Calculated properties

When Ag5In4 intermetallic in P-1 is calculated with r²SCAN, the interband contribution to ε_2 at 3 eV is 6.7 and the interband contribution to ε_2 at 5 eV is 2.8.
When barium indium telluride (BaIn2Te4) in P4/nbm is calculated with r2SCAN+rVV10, the shear modulus is 14.1 GPa, the modulus of elasticity is 35.5 GPa, the Poisson coefficient is 0.26, the crystal density is 5.56 g cm⁻³, the inverse volume compressibility is 23.8 GPa and the A_U is 0.22.
When CaCuP2O7 in P2_1/c is calculated with r2SCAN shifted to the HSE06 gap, the photon energy hν at the 1 per micron onset of direct absorption is 4.31 eV, the computed absorption onset relative to the band gap is 0.01 eV, the photon energy hν at the 10 per micron onset of direct absorption is 5.23 eV, the direct absorption coefficient at 589 nm is 0.00 per μm and the limiting efficiency of a 0.5-micrometre-thick solar cell based on the direct absorption spectrum is 0.0 %.
We ran r2SCAN+U+rVV10 on rubidium thallium iron bromide (RbTlFeBr4) in P2_1 and found that its magnetization M is 0.0 μ_B/atom.
When Sc4RhIr2Ga intermetallic in R-3m is calculated with r²SCAN, the N_3d(E_F) of Sc in states/(eV·Sc atom) is 0.23, the N_4d(E_F) of Rh in states/(eV·Rh atom) is 0.34, the N_5d(E_F) of Ir in states/(eV·Ir atom) is 0.38, the N_4s(E_F) of Ga in states/(eV·Ga atom) is 0.10 and the N_4p(E_F) of Ga in states/(eV·Ga atom) is 0.26.
We ran r2SCAN+rVV10 on C30H20Cl2 in P-1 and found that its energy above the convex hull is 180 meV per atom, its cohesive energy E_c is 5.38 eV/atom and its crystal density is 1.43 g cm⁻³.
When copper magnesium fluoride (CuMg2F6) in P4_2/mnm is calculated with r2SCAN+U, the Bader volume averaged over Cu sites is 8.8 Å³, the Bader volume averaged over Mg sites is 4.5 Å³ and the Bader volume averaged over F sites is 13.5 Å³.
When AmB2O4Cl in P-1 is calculated with r²SCAN, the magnetization M is 0.8 μ_B/atom.
We ran r²SCAN on BaMg2GaGe in I4mm and found that its volume per atom is 25 Å^3/atom.
We ran r²SCAN on Ca2InVO6 in P21/c and found that its energy above the convex hull is 89 meV per atom, its cohesive energy E_c is 5.54 eV/atom and its crystal density is 4.86 g cm⁻³.
We ran r2SCAN+rVV10 on cesium rubidium tin iodide (CsRbSnI4) in I4mm and found that its hole effective mass m_h* in the (001) plane is 0.083 m₀.
When MnNiRh4Ga2 intermetallic in P4/mmm is calculated with r²SCAN, the incompressibility is 211 GPa.
We ran r2SCAN+rVV10 on Be2(BO3)(OH)·H2O in P1 and found that its first-order pressure coefficient of the electronic gap is 59.5 meV/GPa, its computed V(dE_g/dV) is -3.60 eV, its computed direct band gap deformation potential ∂E_g,dir/∂ln V is -4.77 eV and its inverse volume compressibility is 60.6 GPa.
When BaZn3Ga2 in C2/m is calculated with r²SCAN, the interband contribution to ε_2 at 3 eV is 18 and the interband contribution to ε_2 at 5 eV is 4.3.
We ran r²SCAN on Sr2MgAu2 intermetallic in Immm and found that its light transmittance τ_v of a 10 nm layer is 47 %, its hyperbolic bandwidth is 0.00 eV and its avg. Im ε_inter for λ from 800 to 2500 nm is 34.
We ran r²SCAN on YMgAu4Zn2 in R-3m and found that its single-crystal elastic constant C11 is 167 GPa, its single-crystal elastic constant C12 is 80.7 GPa, its single-crystal elastic constant C13 is 77.8 GPa, its single-crystal elastic constant C33 is 102 GPa, its single-crystal elastic constant C44 is 29.6 GPa and its single-crystal elastic constant C14 is -19.1 GPa.
When AuICl6 in P-1 is calculated with r2SCAN+rVV10, the CBM effective mass is 1.50 m₀.
We ran r²SCAN on Ni2RhPt intermetallic in I-4m2 and found that its d ln M/d ln V is 0.69 and its inverse volume compressibility is 235 GPa.
We ran r2SCAN+rVV10 on BaAsF in C2/m and found that its ω_p is 2.49 eV, its root-mean-square Fermi velocity is 7.34 ×10⁵ m/s, its product of resistivity and mean free path is 63.2 ×10⁻¹⁶ Ω m², its plasma frequency along the direction where it is lowest is 0.37 eV, its highest plasma frequency ω_p in any direction is 3.45 eV and its product of bulk resistivity and mean free path (ρ_0λ) along the optimal axis is 36.1 ×10⁻¹⁶ Ω m².
We ran r2SCAN+rVV10 on C10H12AgN7O3 in P-1 and found that its hole eff. mass (4° from [1−10]) is 2.7 m₀ and its hole eff. mass (9° from [01−1]) is 25 m₀.
We ran r²SCAN on BaNi4Au8 intermetallic in I4/mmm and found that its occupation n_5p per Ba atom is 6.0, its occupied Ba 5p band centre relative to E_F is -12.96 eV, its occupation n_3d per Ni atom is 8.9, its occupied Ni 3d band centre relative to E_F is -1.58 eV, its occupation n_5d per Au atom is 9.7 and its occupied Au 5d band centre relative to E_F is -4.40 eV.
We ran r²SCAN on yttrium gold aluminum silicide (YAu4Al8Si) in I4/mmm and found that its computed VBM–CBM gap is 0.0 eV.
When Rb2Pb2TeO6 in C2/m is calculated with HSE, the computed VBM–CBM gap is 2.6 eV.
We ran r²SCAN on ScFeRh4Al2 in P4/mmm and found that its occupation n_3d per Sc atom is 1.8, its occupied Sc 3d band centre relative to E_F is -3.17 eV, its occupation n_3d per Fe atom is 6.4, its occupied Fe 3d band centre relative to E_F is -3.99 eV, its occupation n_4d per Rh atom is 8.4 and its occupied Rh 4d band centre relative to E_F is -3.13 eV.